crystal, symmetry, system, method, remark, result
AlN (0001) face with adsorbed fluorine (F/top-layer Al atomic ratio = 0.75), -, "C atom (bonded to 3 H and O) of intact adsorbed MeOH, adsorption density 1.00 nm⁻²", PBEsol ΔSCF on r²SCAN+rVV10 geometries, not checked against measurements; the slab has an unscreened polarization field; a bond of the surface opens, C 1s BE shift referenced to C with 3 H and one O as bonded neighbours in methanol vapour 0.12 eV
a-InGaZnO (In:Ga:Zn = 2:1:2), -, "O atom (bonded to 3 In and 1 Ga; 3.29 Å from the defect) at interstitial H (charge +1; as a hydroxyl; nearest metals Zn at 2.5 Å, Ga at 2.5 Å, Zn at 2.5 Å, In at 2.7 Å and In at 2.7 Å)", r2SCAN, such values missed their lab check; a learned potential made the glass; includes a lasting rearrangement of the glass, ¹⁷O quadrupolar coupling constant C_Q 2.02 MHz; asymmetry ηQ of the quadrupole coupling tensor 0.57
MoSi2, P6222, "C40, tension ∥ [10-10], all other σij = 0", r2SCAN, "treated as a metal, though r2SCAN gives it a small gap", stiffness of the softest long-wavelength acoustic mode at a tensile strain of 12.5% 24.7 GPa
gaseous RhH(SiCl3)Cl(PF3), -, -, ωB97X-D3(BJ), -, permanent electric dipole moment (μ) 3.42 D
fluorinated monoclinic HfO2(001) with 7.6 × 10¹⁴ bridging F atoms/cm², -, "F atom (in F5Mo; bonded to Mo, and to Hf of the surface) of reacted MoF6 (split into F5Mo (on Hf and O) and F (on Hf)), adsorption density 0.95 nm⁻²", r²SCAN ΔSCF on r²SCAN+rVV10 geometries, "its lab check passed, but had no case like this; one of several forms of this termination; the surface is metastable, as it has a lower form; other products may be lower", BE(F 1s) relative to E_vac of the surface prior to adsorption (single-line experimental calibration) 691.72 eV
Si dangling bond (backed by two Si and one Ge) with added NH2 near the interface of SiO2 on Si0.5Ge0.5(001) strained to Si, -, 0.8 angstroms inside the Si0.5Ge0.5 from interface 2, HISS, "one site in one model; the site was built around H, so may be tight; a lower structure may be missing; its depth differs with its charge; not checked against measurements", "energy of the passivation reaction with N2 and H2 molecules as atom reservoirs, Fermi level at the mid-gap of Si0.5Ge0.5, exothermic < 0 -2.17 eV; passivation reaction energy (negative if exothermic) from NH3, releasing 1/2 H2, Fermi level at mid-gap of Si0.5Ge0.5 -0.94 eV"
gas-phase abstraction Rh(EtCp)(cod) + H → Rh(cyclo[C(CH2CH2)CHCHCHCH])(cod) + H2, -, "cod: 1,5-cyclooctadiene", ωB97M-V//ωB97X-D3(BJ), this method missed its lab check on transition metals' reaction enthalpies, "H(products) − H(reactants) at 298 K -7.7 kJ mol⁻¹; ΔrG(100 °C, 1 bar) -18.3 kJ mol⁻¹; ΔrG(200 °C, 1 bar) -21.5 kJ mol⁻¹; ΔrG(300 °C, 1 bar) -24.9 kJ mol⁻¹; ΔrG(400 °C, 1 bar) -28.4 kJ mol⁻¹"
am-Ga2O3, -, "Ga atom (bonded to 4 O; 3.39 Å from the defect) at interstitial H (charge +1; as a hydroxyl; nearest metals Ga at 2.4 Å, Ga at 2.7 Å, Ga at 3.1 Å, Ga at 3.3 Å and Ga at 3.3 Å)", r2SCAN, such values missed their lab check; a learned potential made the glass, ⁷¹Ga quadrupole coupling constant (C_Q) 17.9 MHz; asymmetry ηQ of the quadrupole coupling tensor 0.58
"hydroxylated (101) surface of α-cristobalite SiO2, 4.9 OH nm⁻², all single silanols", -, "reaction O-Ni(acac)* + H2 → O-NiH* + Hacac (co-reactant's ligand exchange; following O-H* + Ni(acac)2 → O-Ni(acac)* + Hacac; the grafted Ni is bonded to one O and one OH of the surface), periodic surface cell, 1.63 nm²", transition-state theory on r²SCAN+rVV10, this method missed its lab check on barriers; the products lie above the transition state, "log10(rate/s⁻¹) per free site from the gas at 1 Torr, 100 °C -14.9; log10(rate/s⁻¹) per free site from the gas at 1 Torr, 200 °C -11.0; log10(rate/s⁻¹) per free site from the gas at 1 Torr, 300 °C -8.5; log10(rate/s⁻¹) per free site from the gas at 1 Torr, 400 °C -6.7"
baddeleyite (ZrO2), -, "indium on the zirconium site, charge 0, spin 1/2, about C1 symmetry, nucleus: Zr with 7 O at 2.09 to 2.20 Å, 2.09 Å from the atom with the most spin", HSE06, "a lower, rearranged state exists; the isotropic part is numerically unsure by about 3 MHz; the isotropic part lacks core polarization", ⁹¹Zr isotropic hyperfine coupling constant 12.6 MHz
amorphous silicon oxycarbide with 9% C and no H (modelled as Si42C10O64), -, "reaction Si-C + CH3OH → Si-OCH3 + H-C of one molecule with one Si-C bond, lowest found in a search over such bonds", r²SCAN+rVV10, "barely checked against measurements; the glass is a bond-switching model; probably about 0.2 eV too low, to judge by coupled cluster on molecules", ETS (vs. free gas + empty glass) 0.18 eV
2H-MoS2, P63/mmc, "selenium-nitrogen pair (Se_S–N_S), 2H polytype, at the measured lattice, charge 0, C1 symmetry, local vibrational mode: the 4th highest of 4, mostly of atoms other than the defect's N, in a phonon gap", r2SCAN, "its lab check passed, but had no case like this", harm. freq. 253 cm-1
near-interface Si vacancy bearing 2 H atoms in the HfO2/Si(001) stack, -, "3.1 Å below the upper HfO2/Si(001) interface (interface 1), in the Si", r2SCAN, one site in one model; includes a wider rearrangement of the stack; its rebonding leaves an atom further out short of a bond; not checked against measurements, "energy change on passivation, with atoms exchanged with H2 molecules and the Fermi level at the centre of the silicon band gap (negative if energy is released) -1.26 eV"
a-InGaZnO (In:Ga:Zn = 3:2:1), -, "In atom (bonded to 6 O; to 5 O without the defect; 2.66 Å from the defect) at an O vacancy (charge 0; the missing O was bonded to 1 In and 2 Ga; nearest metals Ga at 1.5 Å, Ga at 1.7 Å, In at 2.7 Å, Ga at 3.3 Å and Zn at 3.6 Å)", LAK on r²SCAN geometries, "such values missed their lab check, which had only other elements; a learned potential made the glass", quadrupole coupling constant C_Q of ¹¹⁵In 227 MHz
β-ZrF4(100) with one added ZrF4 unit, -, "ligand transfer F* + AlCl(CH3)2 → Cl* + AlF(CH3)2, which hands Cl to the added Zr atom (originally bonded to 6 F; already with 2 Cl in place of as many F), 1.54 nm² cell", transition-state theory on r²SCAN+rVV10, this method missed its lab check on barriers; a higher saddle may lie on the way; a lower path may exist; the barrier may be largely the molecule's release from another site; the products lie above the transition state, "log10 k (k in s⁻¹) at 150 °C, starting from the adsorbed state -2.4; log10 k (k in s⁻¹) at 250 °C, starting from the adsorbed state 0.5; log10 k (k in s⁻¹) at 350 °C, starting from the adsorbed state 2.4"
borosilicate glass (BSG) with 4 B atoms per 15 Si atoms (Si30B8O72 cell), -, "reaction Si-O + H2 → Si-H + H-O of one molecule with one Si-O bond, at a typical Si–O–Si linkage of 124°, breaking bond 1.63 Å, target Si bonded to 4 O, leaving O to 2 Si", r²SCAN on r²SCAN+rVV10 geometries, not checked against measurements; the glass is a bond-switching model, encounter complex energy relative to the infinitely separated molecule and glass -0.03 eV